Simulation summary

| compound | space group | theory | result |
|---|---|---|---|
| LaYBr6 | C2/m | r2SCAN+rVV10 shifted to the HSE06 gap | static refractive index n(0) 1.89; high-frequency dielectric constant ε_∞ 3.56; 589 nm refractive index 1.94; optical anisotropy Δn in the long-wavelength limit 0.058; birefringence at 589 nm 0.064; Abbe coefficient 24 |
| NaLaOsO6 | P312, no. 149 | r2SCAN shifted to the HSE06 gap | static refractive index n(0) 2.50; high-frequency dielectric constant ε_∞ 6.27; 589 nm refractive index 2.92; optical anisotropy Δn in the long-wavelength limit 0.114; birefringence at 589 nm 0.315; direct-transition absorption onset at α = 1 × 10⁴ cm⁻¹ 2.34 eV |
| Na2Si3O7 | P21/c | r2SCAN shifted to the HSE06 gap | static refractive index n(0) 1.50; high-frequency dielectric constant ε_∞ 2.25; 589 nm refractive index 1.51; optical anisotropy Δn in the long-wavelength limit 0.012; birefringence at 589 nm 0.013; Abbe coefficient 73 |
| Cs2Sn(PO4)2 | P-3 | r2SCAN shifted to the HSE06 gap | static refractive index n(0) 1.61; high-frequency dielectric constant ε_∞ 2.60; 589 nm refractive index 1.63; optical anisotropy Δn in the long-wavelength limit 0.001; birefringence at 589 nm 0.001; Abbe coefficient 63 |
| AgPd2O3 | P-3m1, no. 164 | r2SCAN shifted to the HSE06 gap | static refractive index n(0) 3.27; high-frequency dielectric constant ε_∞ 10.7; 589 nm refractive index 4.55; optical anisotropy Δn in the long-wavelength limit 0.485; birefringence at 589 nm 1.307; direct-transition absorption onset at α = 1 × 10⁴ cm⁻¹ 1.40 eV |
| monoclinic Rb2KYF6 | - | r2SCAN shifted to the HSE06 gap | static refractive index n(0) 1.42; high-frequency dielectric constant ε_∞ 2.01; 589 nm refractive index 1.42; optical anisotropy Δn in the long-wavelength limit 0.002; birefringence at 589 nm 0.002; Abbe coefficient 98 |
| K2PbCd2Te4 | C2/m, no. 12 | r2SCAN+rVV10 shifted to the HSE06 gap | static refractive index n(0) 2.73; high-frequency dielectric constant ε_∞ 7.44; 589 nm refractive index 3.13; optical anisotropy Δn in the long-wavelength limit 0.034; birefringence at 589 nm 0.031; direct-transition absorption onset at α = 1 × 10⁴ cm⁻¹ 2.36 eV |
| RbCdInF6 | Imma, no. 74 | r2SCAN shifted to the HSE06 gap | static refractive index n(0) 1.42; high-frequency dielectric constant ε_∞ 2.01; 589 nm refractive index 1.43; optical anisotropy Δn in the long-wavelength limit 0.006; birefringence at 589 nm 0.007; Abbe coefficient 71 |
| NiRuS4 | P21/c, no. 14 | r2SCAN shifted to the HSE06 gap | static refractive index n(0) 3.35; high-frequency dielectric constant ε_∞ 11.2; 589 nm refractive index 3.99; optical anisotropy Δn in the long-wavelength limit 0.109; birefringence at 589 nm 0.389; direct-transition absorption onset at α = 1 × 10⁴ cm⁻¹ 2.08 eV |
| RbAg2HfF8 | C2/m, no. 12 | r2SCAN shifted to the HSE06 gap | static refractive index n(0) 1.89; high-frequency dielectric constant ε_∞ 3.58; 589 nm refractive index 1.39; optical anisotropy Δn in the long-wavelength limit 0.910; birefringence at 589 nm 0.364; direct-transition absorption onset at α = 1 × 10⁴ cm⁻¹ 0.95 eV |
| Ra3SrPo4 | Cmmm | r2SCAN shifted to the HSE06 gap + spin-orbit coupling | static refractive index n(0) 2.55; high-frequency dielectric constant ε_∞ 6.49; 589 nm refractive index 3.04; optical anisotropy Δn in the long-wavelength limit 0.005; birefringence at 589 nm 0.033; direct-transition absorption onset at α = 1 × 10⁴ cm⁻¹ 1.72 eV |
| Tl2WCl6 | I4/mmm, no. 139 | r2SCAN+U+rVV10 shifted to the HSE06 gap | static refractive index n(0) 2.18; high-frequency dielectric constant ε_∞ 4.77; 589 nm refractive index 2.34; optical anisotropy Δn in the long-wavelength limit 0.096; birefringence at 589 nm 0.181; direct-transition absorption onset at α = 1 × 10⁴ cm⁻¹ 2.58 eV |